Simulation summary

At the r²SCAN+rVV10 level, the band of the bend of OH bonded to Si (mixed with the Si-O stretch of OH bonded to Si; motion of the slab's own bonds; 2 modes per cell) at the reacting site before the step O-H* + SiMe3(NMe2) → O-SiMe3* + HNMe2 on (101)-oriented alpha-cristobalite SiO2 with 4.9 Q3 Si-OH surface sites per nm² (1.6 nm² supercell) (remark: not checked against measurements) shows an out-of-plane IR intensity per cell of 2.2 km/mol.
At the GGA-PBEsol level, the band of the antisymmetric deformation of CH3 bonded to N (the lower in wavenumber of 2 such; 2 modes per cell) at the reacting site after the step SiMe3(NMe2) → SiMe3* + NMe2* on bare Mo(110) surface (1.1 nm² supercell) (remark: not checked against measurements; the product may have lower forms) shows an out-of-plane IR intensity per cell of 0.4 km/mol.
According to GGA-PBEsol, the band of the rock of NH2 bonded to Si (the lower in wavenumber of 2 such; 2 modes per cell) at the reacting site after the step N-H* + MoCl5 → N-MoCl4* + HCl on β-Si3N4(0001) covered with NH2 (6.0 nm⁻²) and NH (6.0 nm⁻²) (1.5 nm² supercell) (remark: not checked against measurements; other bonds also changed, which the equation doesn't show; the product may have lower forms) has an out-of-plane IR intensity per cell of 1.1 km/mol.
According to GGA-PBEsol, the band of the skeletal bend at N bonded to two C and Hf (mixed with the Hf-N stretch of N bonded to two C and Hf; rock of CH3 bonded to N; the higher in wavenumber of 2 such; one mode per cell) at the reacting site after the step SiMe2(NMe2)2 → SiMe2(NMe2)* + NMe2* on HfO2(-111) (monoclinic, clean surface) (1.3 nm² supercell) (remark: not checked against measurements; the product may have lower forms) has an out-of-plane IR intensity per cell of 13 km/mol.
According to r²SCAN+rVV10, the band of the antisymmetric Al-O stretch of O bonded to three Al and Hf (mixed with the Al-O stretch of O bonded to three Al and Hf; Hf-O stretch of O bonded to three Al and Hf; the lower in wavenumber of 2 such; one mode per cell) at the reacting site before the step HfCl3* → HfCl2* + Cl* (earlier: HfCl4 dissociates at its bond to Cl) on clean α-Al2O3(0001) surface (1.4 nm² supercell) (remark: not checked against measurements; other bonds also changed, which the equation doesn't show) has an out-of-plane IR intensity per cell of 94 km/mol.
According to rev-vdW-DF2, the band of the Ga-O stretch of OH bonded to Ga (3 modes per cell) at the reacting site after the step O-H* + SiMe3(NMe2) → O-SiMe3* + HNMe2 on GaAs(110) with 1 ML OH atop surface Ga and 1 ML H atop surface As (one per site) (1.4 nm² supercell) (remark: not checked against measurements; the product may have lower forms) has an out-of-plane IR intensity per cell of 31 km/mol.
According to r²SCAN+rVV10, the band of the Si-H stretch of SiH bonded to three Si (the higher in wavenumber of 2 such; 2 modes per cell) at the reacting site after the step Si-H* + Mo(NtBu)2(NMe2)2 → Si-Mo(NtBu)2(NMe2)* + HNMe2 on Si(100)-(2×1), with one H on each dimer atom (1.2 nm² cell) (remark: not checked against measurements; the product may have lower forms) has an out-of-plane IR intensity per cell of 16 km/mol.
At the GGA-PBEsol level, the band of the Si-O stretch of OH bonded to Si (mixed with the bend of OH bonded to Si; motion of the slab's own bonds; 9 modes per cell) at the reacting site after the step O-H* + HfCl4 → O-HfCl3* + HCl on OH-terminated 4H-SiC(0001) (one OH per surface Si atom) (1.0 nm² supercell) (remark: not checked against measurements; an idealized termination; the product may have lower forms) shows an out-of-plane IR intensity per cell of 75 km/mol.
At the rev-vdW-DF2 level, the band of the antisymmetric C-H stretch of CH3 bonded to N (the lower in wavenumber of 2 such; 4 modes per cell) at the reacting site after the step Ti(NMe2)4 → Ti(NMe2)3* + NMe2* on Ru(0001), with a quarter layer of O in hcp hollows (2×2) (1.0 nm² cell) (remark: not checked against measurements; the product may have lower forms) shows an out-of-plane IR intensity per cell of 10 km/mol.
According to r²SCAN+rVV10, the band of the N-H stretch of weakly hydrogen-bonded NH bonded to three Al (2 modes per cell) at the reacting site before the step O-H* + MoO2Cl2 → O-MoO2Cl* + HCl on AlN(10-10) with 1 ML OH atop surface Al and 1 ML H atop surface N (one per site) (0.9 nm² supercell) (remark: not checked against measurements) has an out-of-plane IR intensity per cell of 31 km/mol.
At the r²SCAN+rVV10 level, the band of the C-H stretch of CH3 bonded to N (the highest in wavenumber of 3 such; 3 modes per cell) at the reacting site after the step Hf(NMe2)4 → Hf(NMe2)3* + NMe2* on clean Ge(100)-p(2×2) with buckled dimers (1.3 nm² supercell) (remark: not checked against measurements; the product may have lower forms) shows an out-of-plane IR intensity per cell of 42 km/mol.
According to rev-vdW-DF2, the band of the Si-H stretch of SiH3 bonded to Si (the lower in wavenumber of 2 such; one mode per cell) at the reacting site after the step Si2H6(g) → Si2H5* + H* (at the two atoms of one dimer (bare Si and bare Si)) on bare Si0.5Ge0.5(001)-2×1 (2.5 nm² supercell) (remark: not checked against measurements; the product may have lower forms) has an out-of-plane IR intensity per cell of 12 km/mol.
According to rev-vdW-DF2, the band of the symmetric B-F stretch of F bonded to B (one mode per cell) at the reacting site before the step F* + BF2* → BF3 (earlier: BF3 dissociates at its bond to F) on bare Rh(111) surface (1.0 nm² supercell) (remark: not checked against measurements) has an out-of-plane IR intensity per cell of 130 km/mol.
According to GGA-PBEsol, the band of the Si-O stretch of O bonded to three Mg and Si (mixed with the symmetric Mg-O stretch of O bonded to three Mg and Si; one mode per cell) at the reacting site after the step O-H* + SiMe3(NMe2) → O-SiMe3* + HNMe2 on hydroxylated MgO(111) with 13.1 bridging OH groups per nm² (0.9 nm² supercell) (remark: not checked against measurements; the product may have lower forms; rough, from few k-points) has an IR intensity per cell summed over both in-plane directions of 0.0 km/mol.
According to GGA-PBEsol, the band of the N-H stretch of NH bonded to three Ta (12 modes per cell) on θ-TaN(0001), with a full layer of NH in the places of the next N (0.9 nm² supercell) (remark: not checked against measurements; this method's intensities are noisy here, and weak ones by twofold or more; an idealized termination) has an out-of-plane IR intensity per cell of 0.7 km/mol.
According to r²SCAN+rVV10, the band of the Si-H stretch of SiH3 bonded to O (the 2nd highest in wavenumber of 3 such; one mode per cell) at the reacting site before the step O-H* + O-SiH3* → (O)2SiH2* + H2 (earlier: SiH3(NiPr2) binds at O-H and loses NiPr2 as HNiPr2) on OH-terminated amorphous InGaZnO4 (6.9 OH nm⁻²) (1.2 nm² supercell) (remark: not checked against measurements; one small patch, and a learned potential made the glass) has an out-of-plane IR intensity per cell of 32 km/mol.